Computed values

Compound; Case; Method; Remark; Infrared intensity (per cell, field normal to the surface) [km/mol]
SiO2(101) (α-cristobalite, 4.9 single silanols/nm²); "band of the rock of CH3 bonded to Si (mixed with the antisymmetric Si-C stretch of CH3 bonded to Si; the 2nd highest in wavenumber of 3 such; 2 modes per cell) at the reacting site before the step O-SiMe3* + AlCl3 → O-AlCl2* + SiMe3Cl (earlier: SiMe3(NMe2) binds at O-H and loses NMe2 as HNMe2), 1.6 nm² supercell"; r2SCAN+rVV10; not checked against measurements; 0.4